First-principles data

We ran GFN1-xTB (tight binding) on As2 Ga3 P1 (C2/c, monoclinic) (remark: doubtful) and found that its total energy minus that of the C2/m configuration in which 56% of pairs are unlike is -0.614 meV atom⁻¹.